Simulation summary

| Compound | Symmetry | System | Functional | Remark | Highest-frequency Γ mode without LO–TO splitting [1/cm] |
|---|---|---|---|---|---|
| InAlSb2 | P3m1 | +1.2% (0001) biaxial strain | PBE | without LO-TO splitting | 293 |